DFT results

Compound, Space group, Theory, Result
La8ZnAl2, "Immm, #71", r²SCAN, mean Bader charge (La) 0.58 e; mean Bader charge (Zn) -1.45 e; mean Bader charge (Al) -1.57 e
SrPd4As3, "P4/mmm, #123", r²SCAN, mean Bader charge (Sr) 1.42 e; mean Bader charge (Pd) -0.18 e; mean Bader charge (As) -0.24 e
MoCrB, "Pnma, #62", r²SCAN, mean Bader charge (Mo) 0.61 e; mean Bader charge (Cr) 0.55 e; mean Bader charge (B) -1.16 e
CaNiSi4O10, "P2, #3", r²SCAN+U, mean Bader charge (Ca) 1.66 e; mean Bader charge (Ni) 1.37 e; mean Bader charge (Si) 3.35 e; mean Bader charge (O) -1.64 e
LiInGe2O6, "C2/c, #15", r²SCAN, mean Bader charge (Li) 0.91 e; mean Bader charge (In) 2.02 e; mean Bader charge (Ge) 2.50 e; mean Bader charge (O) -1.32 e
Ca2HfTiO6, "P2_1/c, #14", r²SCAN, mean Bader charge (Ca) 1.60 e; mean Bader charge (Hf) 2.66 e; mean Bader charge (Ti) 2.37 e; mean Bader charge (O) -1.37 e
C16H20FNO2, "P1, #1", r²SCAN+rVV10, mean Bader charge (C) 0.22 e; mean Bader charge (H) 0.05 e; mean Bader charge (O) -1.21 e; mean Bader charge (N) -1.27 e; mean Bader charge (F) -0.67 e
AgMo(SO4)2, "C2/m, #12", r²SCAN+U, mean Bader charge (Ag) 0.81 e; mean Bader charge (Mo) 2.14 e; mean Bader charge (S) 4.09 e; mean Bader charge (O) -1.39 e
Ba3CaSn2O9, "P-3m1, #164", r²SCAN, mean Bader charge (Ba) 1.60 e; mean Bader charge (Ca) 1.55 e; mean Bader charge (Sn) 2.57 e; mean Bader charge (O) -1.28 e
CaMgIn3, "I-4m2, #119", r²SCAN, mean Bader charge (Ca) 1.41 e; mean Bader charge (Mg) 1.45 e; mean Bader charge (In) -0.95 e
Sr2MnSnSe5, Cmc21, r²SCAN+rVV10, mean Bader charge (Sr) 1.52 e; mean Bader charge (Mn) 1.09 e; mean Bader charge (Sn) 1.34 e; mean Bader charge (Se) -1.09 e
Y2Co2Si, C2/c, r²SCAN, mean Bader charge (Y) 1.52 e; mean Bader charge (Co) -1.05 e; mean Bader charge (Si) -0.95 e